Computed values

bixbyite indium(III) oxide (Ia$\bar{3}$, No. 206), point defect Vac$_{\mathrm{In}}$, charge +2, spin 3/2, on the In site with 6 O at a mean 2.19 Å, about C2 symmetry, nucleus: In with 6 O at 2.13 to 2.23 Å, 2.18 Å from the atom with the most spin, mean of 2 alike by HSE06 (remark: a lower, rearranged state exists; the state is in doubt; the ground state is unsure; the isotropic part lacks core polarization) => isotropic hyperfine coupling constant a$_{iso}$ for ¹¹⁵In -30.1 MHz, anisotropic ¹¹⁵In hyperfine interaction constant b (A∥ = a + 2b) -0.67 MHz
InGaZnO4 (P2/m), interstitial O, Ga and Zn ordered in rows, charge -1, spin 1/2, about Cs symmetry, nucleus: In with 7 O at 2.17 to 2.36 Å, 3.94 Å from the atom with the most spin by HSE06 (remark: this charge is never the stable one; the state is in doubt; the isotropic part lacks core polarization) => isotropic hyperfine coupling constant a$_{iso}$ for ¹¹⁵In -81.9 MHz, anisotropic ¹¹⁵In hyperfine interaction constant b (A∥ = a + 2b) 2.15 MHz